At the MACE-MPA-0 (machine-learned potential) level, Hf6AuAs2 (space group #189) shows an elastic constant C44 of 81.11 GPa, a Poisson's ratio (Hill average) of 0.334, a longitudinal speed of sound in a polycrystal of 4.051 km/s, a transverse speed of sound in a polycrystal of 2.023 km/s and an elastic Debye temperature of 250.3 K.
According to PET-OMat-S (machine-learned potential), Fe3InSn2 (space group Cmmm) (remark: not the ground state) has an elastic constant C44 of 50.22 GPa, a Poisson's ratio (Hill average) of 0.253, a longitudinal speed of sound in a polycrystal of 4.576 km/s, a transverse speed of sound in a polycrystal of 2.630 km/s and an elastic Debye temperature of 331.5 K.
At the PBEsol level, Sc5RhAg4 (space group #123) shows an elastic constant C44 of 46.83 GPa, a Poisson's ratio (Hill average) of 0.356, a longitudinal speed of sound in a polycrystal of 4.629 km/s, a transverse speed of sound in a polycrystal of 2.190 km/s and an elastic Debye temperature of 276.5 K.
According to SevenNet-0 (machine-learned potential), YPdAuAg (space group I-4m2) (remark: doubtful: it relaxed to a cell whose proportions differ from the given one's by over 8%) has an elastic constant C44 of 24.66 GPa, a Poisson's ratio (Hill average) of 0.422, a longitudinal speed of sound in a polycrystal of 3.182 km/s, a transverse speed of sound in a polycrystal of 1.170 km/s and an elastic Debye temperature of 146.6 K.
At the PET-OMat-S (machine-learned potential) level, CuGa3Ge (space group #152) shows an elastic constant C44 of 18.65 GPa, a highest zone-centre vibration of the computed cell of 196.1 cm⁻¹, an energy of mixing from CuGe4 and CuGa4 in the P3121 structure of -17.26 meV/atom, a Poisson's ratio (Hill average) of 0.359, a longitudinal speed of sound in a polycrystal of 3.632 km/s and a transverse speed of sound in a polycrystal of 1.705 km/s.
According to PET-OMAD-S (machine-learned potential), Pt2Ga2Al (space group #164) has an elastic constant C44 of 45.08 GPa, a Poisson's ratio (Hill average) of 0.340, a longitudinal speed of sound in a polycrystal of 4.278 km/s, a transverse speed of sound in a polycrystal of 2.107 km/s and an elastic Debye temperature of 279.0 K.
According to MACE-MPA-0 (machine-learned potential), Mg4Ag3Sn (space group #166) has an elastic constant C44 of 13.31 GPa, a Poisson's ratio (Hill average) of 0.381, a longitudinal speed of sound in a polycrystal of 3.442 km/s, a transverse speed of sound in a polycrystal of 1.510 km/s and an elastic Debye temperature of 187.9 K.
According to MACE-MPA-0 (machine-learned potential), HfCrP (space group #189) has an elastic constant C44 of 124.7 GPa, a Poisson's ratio (Hill average) of 0.297, a longitudinal speed of sound in a polycrystal of 5.578 km/s, a transverse speed of sound in a polycrystal of 2.997 km/s and an elastic Debye temperature of 410.8 K.